Computed values

## LiBF4 (lithium borofluoride) (space group P3_121)
r2SCAN results
calculated bandgap energy: 9.42 eV

## K8Li6Be6GeF30 (space group P3)
HSE06 results
calculated bandgap energy: 8.35 eV

## CaLa3C6 (space group R3c)
r2SCAN results
calculated bandgap energy: 0.00 eV

## Hf(CN2)2 (space group Pnnm)
HSE06 results
calculated bandgap energy: 3.45 eV

## Hf2TaNiH4 (space group P4/mmm)
r2SCAN results
calculated bandgap energy: 0.00 eV

## RbNaO (space group P4/nmm)
HSE06 results
calculated bandgap energy: 3.81 eV

## Cs2TeS2 (space group Cmc2_1)
DD-RSH-CAM with spin-orbit coupling results
calculated bandgap energy: 2.78 eV

## BaAlSiH (space group P-3m1)
HSE06 results
calculated bandgap energy: 0.27 eV

## BaTm2Se4 (space group Pnma)
r2SCAN+rVV10 results
remark: 4f levels left out
calculated bandgap energy: 1.67 eV

## La2ThO4Se (space group P4/mmm)
HSE06 results
calculated bandgap energy: 3.47 eV

## Li2IrSi (space group F-43m)
r2SCAN results
calculated bandgap energy: 0.00 eV

## NH4(Cl2)2Cl (space group I-42m)
HSE06 results
calculated bandgap energy: 3.75 eV

## Ca2Mg(BO3)2 (space group C2/m)
DD-r2SCANH results
calculated bandgap energy: 8.19 eV

## LuAgZnS3 (space group R3m)
HSE06 results
calculated bandgap energy: 2.42 eV

## Be2GeO4 (space group R-3)
HSE06 results
calculated bandgap energy: 6.22 eV

## Rb3AuPb4 (space group P-4m2)
HSE06 results
calculated bandgap energy: 0.00 eV

## Ca2Ge3Te5 (space group Cm)
HSE06 results
calculated bandgap energy: 1.25 eV

## K4TiSe4 (space group Pnma)
HSE06 results
calculated bandgap energy: 3.17 eV

## CaHSeI (space group Pnma)
G0W0 with spin-orbit coupling results
calculated bandgap energy: 5.75 eV

## Ra2LaNbO6 (space group C2/m)
r2SCAN results
calculated bandgap energy: 3.51 eV

## HgBr (mercury monobromide) (space group C2/m)
optB86b-vdW results
calculated bandgap energy: 1.50 eV

## NaTl4 (space group C2/m)
r2SCAN results
calculated bandgap energy: 0.00 eV

## Mg5ScAl7Si5N18 (space group P1)
HSE06 results
calculated bandgap energy: 4.67 eV

## Ti2O3(SO4) (space group F222)
HSE06 results
calculated bandgap energy: 4.26 eV